{"compound": "(110)-oriented monoclinic Nb6CP2 surface", "space_group": "C2/m", "system": "film 12.7 angstroms in thickness", "method": "r2SCAN meta-GGA", "N(E) within ~0.2 eV of E_F [states/eV per atom]": 0.600}
{"compound": "chromium monogermanide", "system": "(10-10) film, thickness ~12 Å, Pb replacing the outermost Ge atoms", "method": "DFT (PBEsol)", "N(E) within ~0.2 eV of E_F [states/eV per atom]": 0.828, "spin polarization ratio near the Fermi energy [%]": 1.13, "largest local spin magnetic moment μ_spin [Bohr magnetons]": 0.604}
{"compound": "(110)-oriented monoclinic SrV3O8 surface", "space_group": "C2/m", "system": "film 14.0 angstroms in thickness", "method": "DFT (PBEsol)", "N(E) within ~0.2 eV of E_F [states/eV per atom]": 0.295, "spin polarization ratio near the Fermi energy [%]": 97.11, "largest local spin magnetic moment μ_spin [Bohr magnetons]": 0.545}
{"compound": "(100)-oriented tetragonal Ca6AuAg surface", "space_group": "I4/mmm", "system": "film 13.0 angstroms in thickness", "method": "r2SCAN+D3(BJ)-ATM", "N(E) within ~0.2 eV of E_F [states/eV per atom]": 0.873}
{"compound": "(10-10)-oriented trigonal Ba2Ag surface", "space_group": "P-3m1", "system": "film 8.2 angstroms in thickness", "method": "r2SCAN+SOC", "N(E) within ~0.2 eV of E_F [states/eV per atom]": 1.096}
{"compound": "(100)-oriented tetragonal Ti2PtSi2 surface", "space_group": "P4/mbm", "system": "film 9.3 angstroms in thickness", "method": "r2SCAN+SOC", "N(E) within ~0.2 eV of E_F [states/eV per atom]": 0.737}
{"compound": "(001)-oriented tetragonal Zr4NbC4 surface", "space_group": "I4/m", "system": "film 7.0 angstroms in thickness", "method": "r2SCAN+SOC", "N(E) within ~0.2 eV of E_F [states/eV per atom]": 0.378}
{"compound": "Rh4Pt5", "system": "(110) film, about 12 Å thick ({100} on the underlying cubic axes), with Ni for the outermost Pt", "method": "DFT (PBEsol)", "N(E) within ~0.2 eV of E_F [states/eV per atom]": 1.817, "spin polarization ratio near the Fermi energy [%]": 0.28, "largest local spin magnetic moment μ_spin [Bohr magnetons]": 0.714}
{"compound": "(001)-oriented orthorhombic Ta5Ru6Cu surface", "space_group": "Immm", "system": "film 19.7 angstroms in thickness", "method": "rev-vdW-DF2", "N(E) within ~0.2 eV of E_F [states/eV per atom]": 0.569}
{"compound": "(10-10)-oriented hexagonal silver(I) fluoride surface", "space_group": "P6_3/mmc", "system": "film 5.3 angstroms in thickness", "method": "DFT-LDA", "remark": "doubtful: the cell's symmetry or starting geometry may have kept it from a lower structure", "N(E) within ~0.2 eV of E_F [states/eV per atom]": 0.311}
{"compound": "(010)-oriented orthorhombic MgMnZn6 surface", "space_group": "Amm2", "system": "film 8.3 angstroms in thickness", "method": "AM05", "N(E) within ~0.2 eV of E_F [states/eV per atom]": 0.525, "spin polarization ratio near the Fermi energy [%]": -14.39, "largest local spin magnetic moment μ_spin [Bohr magnetons]": 2.661}
{"compound": "NbMnFeAl", "space_group": "F-43m", "system": "(110) surface, 8.3 Å film", "method": "DFT-LDA", "N(E) within ~0.2 eV of E_F [states/eV per atom]": 0.932, "spin polarization ratio near the Fermi energy [%]": -28.66, "largest local spin magnetic moment μ_spin [Bohr magnetons]": 2.318}
{"compound": "triclinic La6CN2", "space_group": "P-1", "method": "HSE06 hybrid DFT", "N(E) within ~0.2 eV of E_F [states/eV per atom]": 0.691}
{"compound": "Sc6SiTe5", "space_group": "C2/m", "system": "(010) surface, 18.3 Å film", "method": "DFT (PBEsol)", "N(E) within ~0.2 eV of E_F [states/eV per atom]": 0.648}
{"compound": "tetragonal GdScGe", "space_group": "I4/mmm", "method": "rMS-RPBEl", "N(E) within ~0.2 eV of E_F [states/eV per atom]": 0.536, "spin polarization ratio near the Fermi energy [%]": 47.10, "largest local spin magnetic moment μ_spin [Bohr magnetons]": 7.080}
{"compound": "TiCo3Al2", "space_group": "Cmmm", "system": "(010) surface, 6.1 Å film", "method": "BEEF-vdW", "N(E) within ~0.2 eV of E_F [states/eV per atom]": 0.836, "largest local spin magnetic moment μ_spin [Bohr magnetons]": 0.000}
{"compound": "MgYAl", "space_group": "P63/mmc", "system": "(10-10) surface, 13.1 Å film", "method": "HSEsol", "N(E) within ~0.2 eV of E_F [states/eV per atom]": 0.665}
{"compound": "(110)-oriented tetragonal Ta8Co surface", "space_group": "I4/mmm", "system": "film 13.5 angstroms in thickness", "method": "DFT (PBEsol)", "N(E) within ~0.2 eV of E_F [states/eV per atom]": 0.939}
{"compound": "Sc4Ni5Zn", "space_group": "P4/mmm", "system": "(110) surface, 8.8 Å film", "method": "DFT (PBEsol)", "remark": "doubtful", "N(E) within ~0.2 eV of E_F [states/eV per atom]": 0.553}
{"compound": "FeCo4Ge", "system": "(100) film, ca. 15 Å thick, in the ordered crystal's own setting, outermost Co sites occupied by Ir", "method": "HISS", "remark": "doubtful: the cells may be in different spin or electronic states, so their differences needn't come from the stated change", "N(E) within ~0.2 eV of E_F [states/eV per atom]": 0.212, "spin polarization ratio near the Fermi energy [%]": 12.87, "largest local spin magnetic moment μ_spin [Bohr magnetons]": 3.421}
{"compound": "(110)-oriented B27 titanium monosilicide surface", "system": "film 9.5 angstroms in thickness", "method": "DFT-LDA", "N(E) within ~0.2 eV of E_F [states/eV per atom]": 0.610}
{"compound": "indium(I) selenide", "system": "(001) film, thickness ≈ 9 Å", "method": "WC", "N(E) within ~0.2 eV of E_F [states/eV per atom]": 0.367}
{"compound": "Sr2Ir2Si", "space_group": "C2/c", "method": "DFT-LDA", "N(E) within ~0.2 eV of E_F [states/eV per atom]": 0.361}
{"compound": "(110)-oriented tetragonal Pt5Ag surface", "space_group": "P4/mmm", "system": "film 3.9 angstroms in thickness", "method": "HSE06 hybrid DFT", "N(E) within ~0.2 eV of E_F [states/eV per atom]": 0.779}
{"compound": "(010)-oriented monoclinic CoMnS3 surface", "space_group": "P2_1/m", "system": "film 9.8 angstroms in thickness", "method": "HISS", "N(E) within ~0.2 eV of E_F [states/eV per atom]": 0.115, "spin polarization ratio near the Fermi energy [%]": 99.99, "largest local spin magnetic moment μ_spin [Bohr magnetons]": 3.480}
{"compound": "trigonal Mg2ScPd2", "space_group": "P-3m1", "method": "r2SCAN meta-GGA", "N(E) within ~0.2 eV of E_F [states/eV per atom]": 0.528}
{"compound": "monoclinic Au5Zn2Al2", "space_group": "C2/m", "method": "r2SCAN+SOC", "N(E) within ~0.2 eV of E_F [states/eV per atom]": 0.247}
{"compound": "V4N3", "system": "(100) film, thickness ≈ 8 Å", "method": "r2SCAN meta-GGA", "N(E) within ~0.2 eV of E_F [states/eV per atom]": 0.661}
{"compound": "(10-10)-oriented trigonal Ti6In2O surface", "space_group": "P-3m1", "system": "film 10.2 angstroms in thickness", "method": "DFT (PBEsol)", "N(E) within ~0.2 eV of E_F [states/eV per atom]": 1.303}
{"compound": "(10-11)-oriented hexagonal ZrTi6Sb6 surface", "space_group": "P6/mmm", "system": "film 8.6 angstroms in thickness", "method": "vdW-DF2", "N(E) within ~0.2 eV of E_F [states/eV per atom]": 0.931}
{"compound": "(110)-oriented tetragonal Zr4FeCu3 surface", "space_group": "P4/mmm", "system": "film 11.3 angstroms in thickness", "method": "DFT (PBEsol)", "N(E) within ~0.2 eV of E_F [states/eV per atom]": 1.108, "spin polarization ratio near the Fermi energy [%]": 2.52, "largest local spin magnetic moment μ_spin [Bohr magnetons]": 0.545}
{"compound": "monoclinic PdNi2Ge2", "space_group": "Pm", "method": "vdW-DF3-opt2", "N(E) within ~0.2 eV of E_F [states/eV per atom]": 0.469}